{"formula": "CdSn5O6", "sg": "P4mm", "xc": "LDA", "remark": "doubtful: it includes the strain energy of another functional's geometry", "enthalpy of formation [eV per atom]": -1.38}
{"formula": "Y2AlCoO6", "sg": "P-6m2", "xc": "PBEsol", "remark": "not the ground state", "enthalpy of formation [eV per atom]": -2.76}
{"formula": "PbMoS2Se2", "sg": "Cm", "xc": "rev-vdW-DF2", "enthalpy of formation [eV per atom]": -0.33}
{"formula": "WTiYbO6", "sg": "P4mm", "xc": "r²SCAN", "remark": "doubtful: it includes the strain energy of another functional's geometry", "enthalpy of formation [eV per atom]": -3.06}
{"formula": "PtPdGe2", "sg": "Pmc21", "xc": "revTPSS", "remark": "doubtful: it includes the strain energy of another functional's geometry", "enthalpy of formation [eV per atom]": -0.51}
{"formula": "gamma′-tetrairon nitride", "sg": "Pm-3m", "xc": "BLYP", "enthalpy of formation [eV per atom]": -0.01, "measured": "formation enthalpy -2.55 kcal/mol, or -0.0221 eV/atom (298 K)"}
{"formula": "Sn3Si2C3", "sg": "Amm2", "xc": "PBE", "enthalpy of formation [eV per atom]": 0.83}
{"formula": "In2Mg2O5", "sg": "P63/mmc", "xc": "MACE-MPA-0 (machine-learned potential)", "enthalpy of formation [eV per atom]": -2.12}